DFT results

Q: What does DFT-PBEsol give for ZrZn$_2$Ge in P4/mmm?
A: The density is 7.602 g/cm³, the mean distance to the nearest neighbour is 2.779 Å, the lattice constant a is 3.930 Å, the lattice constant c is 4.167 Å and the mean distance from the Zr site to its 12 nearest neighbours is 2.836 Å.

Q: What does HSE06@PBE give for Ga3Al3NAs5 in Pmm2 (+1.6% biaxial strain in the (001) plane)?
A: The calculated band gap is 1.1 eV.

Task: estimate the DFT (r2SCAN) result for a 2D form of Pd$_2$SeTe.
Answer: density of states within about 0.2 eV of the Fermi level 0.960 states/eV per atom

Task: estimate the GFN1-xTB (tight binding) result for AlGaPAs in Pmc2$_1$ (+2.4% shear deformation between [001] and [010]).
Answer: energy relative to the unstrained cell 1.084 meV/atom and shear stress 0.652 GPa

Task: estimate the DFT-PBE result for InAlO3 in P63/mmc (at 6 GPa).
Answer: lowest optical phonon at the zone centre (negative if imaginary) 92.10 cm⁻¹, mean electronic relative permittivity 3.888, long-wavelength refractive index (mean over directions) 1.972 and birefringence (extraordinary less ordinary index) -0.053

Task: estimate the HSE06@PBE result for a sheet of Ge2SSe (+1% biaxial strain in its plane).
Answer: calculated smallest direct gap 1.606 eV

Task: estimate the PET-MAD-S 1.6 (machine-learned potential) result for HfZrSe4 in P-4m2.
Answer: volume 24 Å³/atom

Task: estimate the DFT-PBE result for TiFeIr2B2 in Amm2.
Answer: energy of formation -0.6 eV/atom